Q: What does r2SCAN+rVV10 give for a sheet of Ga4SeS3 (Cm) (2 layers)?
A: The me* is 0.24 mₑ.

Q: What does PBE give for the (10-11) surface of T2-MgAl2C2 (P-3m1) (10.5 Å film)?
A: The valence band maximum below the vacuum level is 3.61 eV.

Task: estimate the HSE06@PBE result for a (11-20) film of MgZnSe2 (about 10 Å thick).
Answer: calculated band gap Eg 3.27 eV

Task: estimate the PBEsol+D3 result for a neutral N vacancy in willemite-II Si3N4 (I-43d) (28-atom cell, Si-rich) (remark: doubtful: it includes the strain energy of another functional's geometry).
Answer: defect formation energy 3.45 eV